Q: What does DFT (r2SCAN) give for an O atom (bonded to 1 In and 2 Ga; to 1 In, 2 Ga and 1 Zn without the defect; 2.73 Å from the defect) at an O vacancy holding one H (charge -1; as H on metal; the missing O was bonded to 2 In and 2 Zn; nearest metals Zn at 1.8 Å, In at 2.1 Å, Zn at 2.1 Å, In at 2.4 Å and Ga at 3.3 Å) in melt-quenched amorphous InGaZnO<sub>4</sub> (quench rate 270 K/ps) (remark: such values missed their lab check; a learned potential made the glass; it may ionize in a larger cell; metals trap two of the electrons, and in HSE06 such forms are almost never as stable as charge +1)?
A: The C_Q (e²qQ/h) of ¹⁷O is 3.73 MHz and the EFG asymmetry parameter η is 0.70.